| compound | case | theory | remark | result |
|---|---|---|---|---|
| Mo(110)-(2×1) with 0.5 ML of O in threefold hollow sites | surface Mo atom (bonded to 14 Mo, and to N of the adsorbate; 3.3 Å below the adsorbate-free surface's top heavy atom) beside reacted NF3 (split into N (on Mo) and 3 × F (on Mo)), adsorbed at an areal density of 0.89/nm² | r2SCAN ΔSCF on r2SCAN+rVV10 geometries | its lab check passed, but had no case like this; other products may be lower | Mo 3d5/2 BE (vs. E$_{F}$, one-point calibration to experiment) 228.04 eV; E$_{B}$(Mo 3d5/2) − E$_{B}$(substrate Mo 3d5/2) 0.15 eV; initial-state Mo 3d5/2 chemical shift referenced to the substrate signal 0.20 eV; final-state (screening) contribution to the Mo 3d5/2 binding energy shift from the substrate line -0.05 eV |
| bare W(110) | Mo atom (in F4Mo; bonded to 4 F, and to W of the surface) of reacted MoF6 (split into F4Mo (on W) and 2 × F (on W)), coverage 0.88 per nm² | PBEsol ΔSCF on r2SCAN+rVV10 geometries | its lab check passed, but had no case like this; its calibration, in a metal, may not carry over; other products may be lower; less sure for a transition metal in a compound | Mo 3d5/2 BE (vs. E$_{F}$, one-point calibration to experiment) 228.82 eV |